Simulation summary

crystal & symmetry & theory & result & measured \\
\hline
monoclinic LaCuZrN2 & Pm & DFT-r2SCAN & ρ 7.47 g cm⁻³; ΔE vs. competing phases 61 meV atom⁻¹; E_coh 5.96 eV/atom; electronic density of states at the Fermi level N(EF) 0.24 per eV per atom & - \\
Nb2Si2SbTe & P4mm & DFT-r2SCAN & ρ 7.25 g cm⁻³; ΔE vs. competing phases 120 meV atom⁻¹; E_coh 4.91 eV/atom; electronic density of states at the Fermi level N(EF) 0.35 per eV per atom & - \\
WS4 & P-1 & r2SCAN+rVV10 & ρ 5.12 g cm⁻³; ΔE vs. competing phases 135 meV atom⁻¹; E_coh 4.56 eV/atom & - \\
orthorhombic SrSiB2O6 & P212121 & DFT-r2SCAN & ρ 3.65 g cm⁻³; E_coh 6.52 eV/atom & - \\
Hf3O5 & P-1 & DFT-r2SCAN & ρ 10.40 g cm⁻³; E_coh 7.66 eV/atom; electronic density of states at the Fermi level N(EF) 0.049 per eV per atom & - \\
U2IrZn3 & P63/mmc & DFT-r2SCAN & ρ 13.43 g cm⁻³; ΔE vs. competing phases -15 meV atom⁻¹; E_coh 4.11 eV/atom; electronic density of states at the Fermi level N(EF) 0.75 per eV per atom & - \\
Co2B2O3Se3 & P1 & r2SCAN+rVV10 & ρ 4.73 g cm⁻³; ΔE vs. competing phases 81 meV atom⁻¹; E_coh 5.31 eV/atom; electronic density of states at the Fermi level N(EF) 0.11 per eV per atom & - \\
Hf5C2 & Cm & DFT-r2SCAN & ρ 12.69 g cm⁻³; ΔE vs. competing phases 11 meV atom⁻¹; E_coh 7.37 eV/atom; electronic density of states at the Fermi level N(EF) 0.34 per eV per atom & - \\
orthorhombic MgZrTe3 & Fddd & r2SCAN+rVV10 & ρ 5.51 g cm⁻³; ΔE vs. competing phases 74 meV atom⁻¹; E_coh 4.03 eV/atom & - \\
cubic PbFe6O10 & F23 & r2SCAN+U & ρ 4.63 g cm⁻³ & - \\
monoclinic CuCd3O4 & C2/m & r2SCAN+U & ρ 7.76 g cm⁻³; ΔE vs. competing phases 61 meV atom⁻¹ & - \\
orthorhombic NiCr2ZrO6 & Ibca & r2SCAN+U & ρ 5.37 g cm⁻³; ΔE vs. competing phases 91 meV atom⁻¹ & - \\
monoclinic NbVSiO5 & C2/c & r2SCAN+U & ρ 4.28 g cm⁻³; ΔE vs. competing phases 56 meV atom⁻¹ & - \\
LaSc3InN5 & P1 & DFT-r2SCAN & ρ 5.31 g cm⁻³; ΔE vs. competing phases 70 meV atom⁻¹; E_coh 5.80 eV/atom; electronic density of states at the Fermi level N(EF) 0.18 per eV per atom & - \\
hexagonal Ti2Fe3Si & P63/mmc & DFT-PBEsol & ρ 6.56 g cm⁻³; ΔE vs. competing phases 65 meV atom⁻¹; electronic density of states at the Fermi level N(EF) 0.67 per eV per atom & - \\
tetragonal MgNiAl5 & I4/mmm & DFT-r2SCAN & ρ 3.19 g cm⁻³; ΔE vs. competing phases 25 meV atom⁻¹; E_coh 3.69 eV/atom; electronic density of states at the Fermi level N(EF) 0.31 per eV per atom & - \\
orthorhombic YMnTe3 & Pnma & r2SCAN+rVV10 & ρ 6.25 g cm⁻³; ΔE vs. competing phases 52 meV atom⁻¹; E_coh 4.09 eV/atom; electronic density of states at the Fermi level N(EF) 0.31 per eV per atom & - \\
BaGa4C5 & Pm & r2SCAN+rVV10 & ρ 5.02 g cm⁻³; ΔE vs. competing phases 44 meV atom⁻¹; E_coh 5.51 eV/atom; electronic density of states at the Fermi level N(EF) 0.17 per eV per atom & - \\
beta-PbF2 & - & r2SCAN+rVV10 & ρ 7.96 g cm⁻³; E_coh 4.20 eV/atom & density 7.74 g/cm³ (fluorite, single crystal, 296.55 K); PbF2 (phase not stated): cohesive energy 3.51 eV per atom (heats of formation) \\
tetragonal ZnGaAlO4 & P4122 & DFT-r2SCAN & ρ 5.44 g cm⁻³; ΔE vs. competing phases 4 meV atom⁻¹; E_coh 5.20 eV/atom & - \\
tetragonal InZrN & P4/nmm & DFT-r2SCAN & ρ 7.22 g cm⁻³; E_coh 5.57 eV/atom; electronic density of states at the Fermi level N(EF) 0.35 per eV per atom & - \\
tetragonal GeIrO4 & P-421m & DFT-r2SCAN & ρ 9.12 g cm⁻³; ΔE vs. competing phases 7 meV atom⁻¹; E_coh 5.10 eV/atom; electronic density of states at the Fermi level N(EF) 0.22 per eV per atom & - \\
Sc6V6C2NH & Ima2 & DFT-r2SCAN & ρ 4.08 g cm⁻³; ΔE vs. competing phases 365 meV atom⁻¹; E_coh 4.86 eV/atom; electronic density of states at the Fermi level N(EF) 0.39 per eV per atom & - \\
Pd3H2 & Immm & DFT-r2SCAN & ρ 10.76 g cm⁻³; ΔE vs. competing phases 36 meV atom⁻¹; E_coh 3.45 eV/atom; electronic density of states at the Fermi level N(EF) 0.28 per eV per atom & - \\